- CdIn6SnTe8Se4 [P1, No. 1]: r2SCAN+rVV10 average volume per atom 34 Å³ per atom
- Li3Ag2AuGa4Al2O12 [C2/m, No. 12], Zn_Ga: the study of a defect (r2SCAN, against HSE06's band edges) defect formation enthalpy at mid-gap E_F under the growth conditions most favourable to the defect -0.22 eV
- TlGe52Bi [R3m]: r2SCANh ΔH_f 0.0 eV atom⁻¹
- ZrBi2 [Pnma]: r2SCAN+rVV10 (remark: with spin-orbit coupling) decomposition energy ΔE_d (compound minus competing phases) 33 meV/atom
- Cr2WO6 [P-31m, No. 162], ion: O, by: vacancy, directions: 1: a search for hops corrected in HSE06 (with a learned potential, which alone relaxed some or all structures) (remark: here with no correction for the supercell's size) O vacancy migration barrier along the lowest-energy path (HSE06) 1.84 eV
- Sc3CrO6 [R-3], (21-31) surface: r²SCAN molecular H2 adsorption energy (DFT, r2SCAN) -0.16 eV
- KCu2TaS4 [Ama2, No. 40]: HSE06 computed energy band gap 3.0 eV
- NbNi6Al [P63/mmc, No. 194]: r²SCAN average volume per atom 12 Å³ per atom
- Pt2Tl3Sn [Pn-3m, No. 224]: r²SCAN shear modulus G 22 GPa, Young's modulus of elasticity 61 GPa
- RhTiCl7 [Pnnn, No. 48]: r2SCAN+U average volume per atom 27 Å³ per atom
- zircon-type ScVO4 [I41/amd, No. 141]: r²SCAN ΔH_f -3.1 eV atom⁻¹
- Mg6Pd5HfBr36 [C2, No. 5]: r²SCAN theoretical density 4.32 g/cm³, decomposition energy ΔE_d (compound minus competing phases) 2 meV/atom, cohesive energy E_c 2.75 eV atom⁻¹
- ScGe [Cmcm, No. 63]: r²SCAN ΔH_f -0.9 eV atom⁻¹
- Ru3Ir [R-3m, No. 166]: r²SCAN (remark: with spin-orbit coupling) decomposition energy ΔE_d (compound minus competing phases) 41 meV/atom
- ThCu4In [F-43m, No. 216]: r²SCAN average volume per atom 17 Å³ per atom
- LaCu3 [Cmcm, No. 63]: r2SCAN+rVV10 ΔH_f -0.1 eV atom⁻¹